Computed values

AlNi2Mo (space group P4/mmm) | r²SCAN | B0 214 GPa
AuYSSe (space group Cmm2) | GGA-PBEsol | B0 68 GPa
KGeSb (space group P63mc) | PET-OMAD-S (machine-learned potential) | B0 27 GPa
TaHfW3 (space group I4mm) | GGA-PBEsol | B0 232 GPa
GaPbTlBr6 (space group P3) | GGA-PBEsol | B0 8 GPa
NiAg (space group R-3m) | PET-OMat-S (machine-learned potential) | B0 125 GPa
ordered Ba0.25Sr0.75LiSb (space group C2/m) | PET-OMat-S (machine-learned potential) | B0 31 GPa
CuSrP (space group P-6m2) | GGA-PBEsol | B0 74 GPa
Ba2SrMg2Sb4 (space group C2/m) | PET-OMAD-S (machine-learned potential) | B0 33 GPa
KSbS2 (space group P-3m1) | GGA-PBEsol | B0 43 GPa
Bi4Sb2S3 (space group P-3m1) | PET-MAD-S 1.6+D3(BJ) (machine-learned potential) | B0 49 GPa
CaPdGeSi2 (space group I4mm) | GGA-PBEsol | B0 94 GPa
ordered In0.8Al0.2N (space group R3m) | MACE-MPA-0 (machine-learned potential) | B0 125 GPa
Al3As2Sb (space group P63mc) | PET-OMat-S (machine-learned potential) | B0 59 GPa
MoTaNb2W4 (space group C2/m) | GGA-PBEsol | B0 268 GPa
AuInI2 (space group C2/m) | GGA-PBEsol | B0 15 GPa
YRhTe (space group F-43m) | GGA-PBEsol | B0 110 GPa
Nb2ZnB6 (space group P6/mmm) | HSEsol | B0 275 GPa
In6P5Sb (space group C222) | PET-MAD-S 1.6 (machine-learned potential) | B0 60 GPa
BeCdHgTe3 (space group Cm) | GGA-PBEsol | B0 46 GPa
CuAg2SiS4 (space group I-4) | SevenNet-l3i5 (machine-learned potential) | B0 67 GPa
TiNaRb2OF5 (space group I4mm) | SevenNet-l3i5+D3(BJ) (machine-learned potential) | B0 43 GPa
CaBa2Se3 (space group P-3m1) | DFT-LDA | B0 47 GPa
TaLaCa2O6 (space group C2/m) | MACE-MPA-0 (machine-learned potential) | B0 127 GPa
AlRu2Ge (space group P4/mmm) | GGA-PBEsol | B0 235 GPa
NbTi2N3 (space group I4/mmm) | GGA-PBEsol | B0 311 GPa
Mn2CrSi (space group Fm-3m) | r²SCAN | B0 289 GPa
ZnCsP (space group P63/mmc) | PET-OMat-S+D3(BJ) (machine-learned potential) | B0 37 GPa
AuK2F (space group R-3m) | vdW-DF2 | B0 21 GPa
VZrO4 (space group Pc) | PET-OMat-S (machine-learned potential) | B0 191 GPa
ordered Ir2Ge0.5Si0.5 (space group P4/mmm) | MACE-MPA-0 (machine-learned potential) | B0 234 GPa
Ga3AlSb2As2 (space group Pm) | PET-OMat-S (machine-learned potential) | B0 52 GPa